At the DFT-PBEsol level, Ir6 Ni1 Pt1 (space group P4/nmm, no. 129) shows a DOS within ~0.4 eV of EF of 1.285 states/eV per atom, a degree of spin polarisation around EF of -0.94 % and a maximum local spin moment of 0.287 μ_B.
According to DFT-r2SCAN, Fe6CoPt2Ni3 (space group P4mm) has a DOS within ~0.4 eV of EF of 0.663 states/eV per atom, a degree of spin polarisation around EF of -56.11 % and a maximum local spin moment of 3.092 μ_B.
According to DFT-r2SCAN, Mo4Al2CN (space group P-31m) has a DOS within ~0.4 eV of EF of 0.705 states/eV per atom.
At the DFT-HSE06 level, Al1 Nb1 W2 (space group I41/amd, no. 141) shows a DOS within ~0.4 eV of EF of 0.622 states/eV per atom.
At the DFT-HSE06 level, In3Ga3N3PAs2 (space group P1) (at 4.5 GPa) shows a DOS within ~0.4 eV of EF of 0.096 states/eV per atom.
According to r2SCAN+rVV10, Pd1 V2 (space group Cmmm, no. 65) has a DOS within ~0.4 eV of EF of 1.179 states/eV per atom.
According to DFT-PBEsol, Ba3Sc2HfO9 (space group P-3m1) (+0.5% biaxial strain in the (0001) plane) has a DOS within ~0.4 eV of EF of 0.799 states/eV per atom, an E(ε) − E(0) of 0.430 meV/atom and an average in-plane stress (σxx + σyy)/2 (tensile > 0) of 1.141 GPa.
According to DFT-r2SCAN, Ni4 Pt3 (space group Immm, no. 71) (opposite spins on successive (110) layers) has a DOS within ~0.4 eV of EF of 1.346 states/eV per atom, a maximum local spin moment of 0.879 μ_B and a relative energy E_rel (FM-initialized state taken as zero) of 86.69 meV per Ni atom.
According to N12, Co8 Ta2 Ti1 W1 (space group P-4m2, no. 115) (pressure: 4 GPa) has a DOS within ~0.4 eV of EF of 1.581 states/eV per atom, a degree of spin polarisation around EF of -8.40 % and a maximum local spin moment of 0.304 μ_B.
At the PBEsol+SOC level, Co2 Nb1 (space group P63/mmc, no. 194) (+1.6% (0001) biaxial strain) shows a DOS within ~0.4 eV of EF of 1.470 states/eV per atom, a maximum local spin moment of 0.860 μ_B and a magnitude of the largest atomic orbital magnetic moment of 0.058 μ_B.
According to MS1, Fe6CoNi5 (space group P2/m) has a DOS within ~0.4 eV of EF of 0.692 states/eV per atom, a degree of spin polarisation around EF of -48.91 % and a maximum local spin moment of 2.765 μ_B.
According to DFT-PBEsol, Nb4Mo2Co7 (space group R3m) (+3.6% biaxial strain in the (0001) plane, other dimensions held) has a DOS within ~0.4 eV of EF of 1.307 states/eV per atom, a degree of spin polarisation around EF of -8.41 %, a maximum local spin moment of 1.307 μ_B and an average in-plane stress (σxx + σyy)/2 (tensile > 0) of 17.31 GPa.
According to DFT-PBEsol, Fe1 Ru1 Sn1 Zr1 (space group P42/mmc, no. 131) has a DOS within ~0.4 eV of EF of 0.387 states/eV per atom and an E − E(F-43m ordering) of 4.935 meV/atom.
At the DFT-HSE06 level, Mn8 Ta3 Ti1 W4 (space group Pm-3m, no. 221) shows a DOS within ~0.4 eV of EF of 0.312 states/eV per atom.
At the r2SCAN+D3(BJ) level, S1 Se7 Sn3 Ta1 (space group P3m1, no. 156) (-0.5% (0001) biaxial strain) shows a DOS within ~0.4 eV of EF of 0.203 states/eV per atom, an E(ε) − E(0) of 0.541 meV/atom and an average in-plane stress (σxx + σyy)/2 (tensile > 0) of -0.748 GPa.
According to BEEF-vdW, C1 Ge13 (space group I-4m2, no. 119) has a DOS within ~0.4 eV of EF of 0.089 states/eV per atom.
At the DFT (LDA) level, HfZr3Co4Pt4In4 (space group P-43m) (spins parallel) shows a DOS within ~0.4 eV of EF of 0.746 states/eV per atom, a degree of spin polarisation around EF of -16.55 % and a maximum local spin moment of 0.872 μ_B.
At the rVV10 level, Bi1 S3 Sb3 (space group R-3m, no. 166) (-1% (0001) biaxial strain) shows a DOS within ~0.4 eV of EF of 0.117 states/eV per atom, an E(ε) − E(0) of 1.443 meV/atom and an average in-plane stress (σxx + σyy)/2 (tensile > 0) of -0.855 GPa.
At the SCAN+rVV10 level, Hf1 S8 Sn1 V2 (space group P2/m, no. 10) (opposite spins on successive (001) layers) shows a DOS within ~0.4 eV of EF of 0.348 states/eV per atom and a maximum local spin moment of 1.259 μ_B.
At the DFT-PBEsol level, IrO2 (space group Pa-3) (at 20 GPa) shows a DOS within ~0.4 eV of EF of 0.583 states/eV per atom.
At the DFT-PBEsol level, Nb1 O6 Ta1 V1 (space group P42nm, no. 102) (remark: not the ground state) shows a DOS within ~0.4 eV of EF of 0.423 states/eV per atom, a degree of spin polarisation around EF of 34.00 % and a maximum local spin moment of 1.998 μ_B.
According to rev-vdW-DF2, Ag3 Ba3 Ca1 Pd3 Sr2 (space group C2, no. 5) (+2% (100) biaxial strain) has a DOS within ~0.4 eV of EF of 0.511 states/eV per atom.
At the DFT-r2SCAN level, Ni5 Pd5 Ta2 (space group Pmmm, no. 47) (-3% strain along [010], no Poisson relaxation) shows a DOS within ~0.4 eV of EF of 0.720 states/eV per atom, an E(ε) − E(0) of 12.26 meV/atom and a stress along the uniaxial loading direction (positive for tension) of -9.805 GPa.
According to DFT-r2SCAN, Mo3 S7 Se1 V1 (space group P3m1, no. 156) (in the unit cell of NbMo3S7Se) has a DOS within ~0.4 eV of EF of 0.117 states/eV per atom, a degree of spin polarisation around EF of -36.02 % and a maximum local spin moment of 0.987 μ_B.
According to DFT-HSE06, Ba2 O9 Pb1 Sc1 Ti2 (space group P-3m1, no. 164) has a DOS within ~0.4 eV of EF of 0.453 states/eV per atom.
At the DFT-HSE06 level, O8 Pd4 Sr1 (space group R-3m, no. 166) shows a DOS within ~0.4 eV of EF of 0.579 states/eV per atom.
According to DFT-PBEsol, Mo3 Nb2 Ta1 (space group I4/mmm, no. 139) (ordered I4/mmm structure with 67% unlike-atom pairs) has a DOS within ~0.4 eV of EF of 0.689 states/eV per atom, a GH of 86.04 GPa, a Hill-averaged Young's modulus of 230.3 GPa, a highest Γ-point phonon frequency of the simulation cell of 254.2 cm⁻¹, an E − E(P4/mmm ordering) of 0.664 meV/atom and a Poisson's ratio (Hill) of 0.338.
At the v2-sregTM level, Co2PtSiGe (space group Amm2) (at 2 GPa) shows a DOS within ~0.4 eV of EF of 0.581 states/eV per atom and a maximum local spin moment of 1.187 μ_B.
At the SCAN level, C2 Hf7 N2 Zr1 (space group Pmm2, no. 25) shows a DOS within ~0.4 eV of EF of 0.474 states/eV per atom.
According to optB88-vdW, MnPt9Au2 (space group P4/mmm) (+1.5% biaxial strain in the (100) plane, other dimensions held) has a DOS within ~0.4 eV of EF of 0.972 states/eV per atom, a degree of spin polarisation around EF of 5.79 % and a maximum local spin moment of 3.718 μ_B.
At the DFT-r2SCAN level, ZrNbGaC (space group P3m1) (P3m1 order with 33% unlike pairs) shows a DOS within ~0.4 eV of EF of 0.332 states/eV per atom and an energy relative to the P-6m2 ordering with 33% unlike pairs of -1.742 meV/atom.
At the DFT (LDA) level, Cu7 Ni2 Sn3 (space group P3m1, no. 156) (pressure: 20 GPa) shows a DOS within ~0.4 eV of EF of 0.287 states/eV per atom.